Computed values

At the HSE06 hybrid DFT level, the Y_{Hf}–F_{O} center in ordered Hf0.5Zr0.5O2 (space group #7) (polar orthorhombic phase, Hf and Zr in alternate (001) planes, charge -1, spin 1/2, on the O site with 1 Hf and 2 Zr at a mean 2.11 Å, about C1 symmetry, nucleus: Zr with 6 O at 2.11 to 2.39 Å and 1 F at 2.18 Å, with the most spin) (remark: not checked against measurements; this charge is never the stable one) shows a ⁹¹Zr quadrupole coupling constant CQ of 22.5 MHz and an asymmetry parameter of the electric-field-gradient (EFG) tensor of 0.31. At the HSE06 hybrid DFT level, the Cl_{O}–Al_{Zr} center in monoclinic zirconium oxide (charge -1, spin 1/2, on the O site with 3 Zr at a mean 2.09 Å, about C1 symmetry, nucleus: Zr with 7 O at 2.07 to 2.27 Å, 3.19 Å from the atom with the most spin) (remark: not checked against measurements) shows a ⁹¹Zr quadrupole coupling constant CQ of -12.5 MHz and an asymmetry parameter of the electric-field-gradient (EFG) tensor of 0.54.